First-principles data

crystal & case & functional & remark & lowest segregation energy relative to the same kind of site in bulk CoSi₂ (negative if bound) [eV] \\
\hline
interstitial C at the Σ3 (112)[1-10] symmetric tilt grain boundary in fluorite CoSi2 & solute coverage of 0.96 nm⁻² & RPBE & not checked against measurements & -0.75 \\